Compound  Symmetry  Case  Method  Remark  Result
CaBaBO3F  #174  -  SevenNet-l3i5 (machine-learned potential)  -  average volume per atom 15.4 Å³/atom
Mo2TiCN2  #107  -  PET-OMAD-S (machine-learned potential)  -  stiffness matrix element C11 462.9 GPa; stiffness matrix element C12 295.3 GPa; stiffness matrix element C13 206.8 GPa; stiffness matrix element C33 251.2 GPa; stiffness matrix element C44 -195.6 GPa
Fe4LaCa3C4  #107  under biaxial strain of -1.5% in the (100) plane  DFT-HSE06  -  calculated band gap E_g 0.00 eV
SrYAg2  P4/mmm  -  DFT-PBEsol  -  min. optical phonon freq. at Γ (imag. as negative) 69.65 cm⁻¹; phonon contribution to the basal-plane electrical resistivity at 300 K 18.63 μΩ·cm; phonon-limited electrical resistivity ρ_c at 300 K 24.11 μΩ·cm; electron-phonon coupling constant λ 0.385; conduction-electron mean free path at 300 K 6.407 nm
CdAg2GeCl6  #146  -  r2SCAN+rVV10+SOC  -  calculated minimum direct band gap 3.046 eV
Hg4S3Te  R3m  -  DFT-PBEsol  -  formation enthalpy -0.16 eV per atom
CaO2  #33  under biaxial strain of -3% in the (001) plane  DFT-r2SCAN  without LO-TO splitting  top zone-centre optical mode 892 cm⁻¹
Pb3CdSSeTe2  #8  -  vdW-DF2  doubtful  electron effective mass 0.33 m_e